First-principles data

crystal & symmetry & functional & result \\
\hline
Os3Ir2Cu3 & R3m & DFT-r2SCAN & density 17.78 g/cm³; energy above competing phases 47 meV/atom; cohesive energy 6.24 eV/atom; states at Fermi level 0.72 per eV per atom \\
YFe(BO3)2 & R32 & r²SCAN+U & density 4.18 g/cm³; energy above competing phases 32 meV/atom \\
calcium gadolinium silver germanide (CaGdAg$_2$Ge$_2$) & P3m1, No. 156 & DFT-PBE & density 6.94 g/cm³; energy above competing phases 44 meV/atom; cohesive energy 3.55 eV/atom; states at Fermi level 0.49 per eV per atom \\
sodium radium tin arsenide (Na$_4$Ra$_2$SnAs$_4$) & P6$_1$, No. 169 & r²SCAN+rVV10 & density 4.67 g/cm³; cohesive energy 2.89 eV/atom \\